[r²SCAN] NdSbO₄ (neodymium orthoantimonate) in P2₁/c: elastic stiffness C46 = -1.5 GPa